Calculated properties

[BLYP] hexagonal intermetallic CaNiCu4 in P-6m2 (remark: doubtful: it includes the strain energy of another functional's geometry): ΔE_f = -0.2 eV per atom
[r²SCAN] LiCuIn2S4 in I-4, neutral Li vacancy, 40-atom cell: average displacement of first-nearest-neighbor atoms away from the defect site = -0.074 angstrom, displacement d_max of the most displaced host atom = 0.076 angstrom
[HSE12s] orthorhombic intermetallic ScPdIn2 in Cmcm, (001) facet, d_slab = 7.3 Å: theoretical VBM–CBM gap = 0.0 eV
[MACE-MPA-0 (machine-learned potential)] monoclinic Ca2IrGaO6 (calcium iridium gallium oxide) in C2/m: ΔE_f = -2.1 eV per atom
[r²SCAN] tetragonal In2GaTe3 (indium gallium telluride) in I4/mmm: DOS within ~0.2 eV of E_F = 0.430 states/eV per atom
[HSE06] TiSi2-type titanium digermanide, (110) facet, d_slab = 8.6 Å: theoretical VBM–CBM gap = 0.0 eV [measured: bulk TiGe2 (Fddd): band gap = 0 eV (metallic, no gap)]
[PBEsol] orthorhombic intermetallic Cr2Fe in Fmmm, (001) facet, d_slab = 11.9 Å: surface formation energy = 3.8 J/m2
[r²SCAN] monoclinic Ti5V3C2N2 in Cm, point defect B_{C} (next to 3 Ti and 3 V), 1 of 4 replaced: DOS within ~0.4 eV of E_F = 0.523 states/eV per atom
[PBEsol] 6R-tantalum disulphide in R3m, point defect In_{Ta} (site 1 of 2), 1 of 8 replaced: DOS within ~0.4 eV of E_F = 0.442 states/eV per atom
[BLYP] tetragonal intermetallic Rh2Pd in I4/mmm, (100) facet, d_slab = 6.7 Å (remark: doubtful: it includes the strain energy of another functional's geometry): surface formation energy = 1.4 J/m2
[PBEsol] rhombohedral PtNi2Ge4 (platinum nickel germanide) in R-3m, (10-11) facet, d_slab = 9.8 Å: WF = 4.7 eV
[MACE-MPA-0 (machine-learned potential)] TiNiAl2 in Cmcm, (001) surface, 6.2 Å film: surface formation energy = 1.9 J/m2
[r²SCAN] tetragonal ordered W0.5Mo0.5Pt in P4/mmm, neutral point defect V_{Mo}, 32-atom cell, chemical potentials of the pure elements: E_f = 1.6 eV
[HSE06] ordered Cd0.5Hg0.5Te, (001)-cut slab, ~12 Å thick, indexed on the ordered crystal's axes, outermost Te replaced by Se: EA = 3.9 eV
[MS1] orthorhombic KNi2TeSe in Cmcm (remark: doubtful: it includes the strain energy of another functional's geometry): ΔE_f = -0.4 eV per atom
[MACE-MPA-0 (machine-learned potential)] cubic La6AlCrO2 (lanthanum aluminum chromium oxide) in Fm-3m: Hill-averaged shear modulus G_H = 28.89 GPa, E_Hill = 74.71 GPa, frequency of the highest optical mode at Γ in the computed cell = 275.3 cm^-1, alloy formation enthalpy from the Pm-3m parent compounds La3AlO and La3CrO = 1.920 meV atom⁻¹, ν_VRH = 0.293, longitudinal wave velocity of the polycrystalline aggregate = 4.039 km s⁻¹